Calculations on Ni2PSiY [I4mm, no. 107] with HSEsol yield a calculated Eg of 0.00 eV.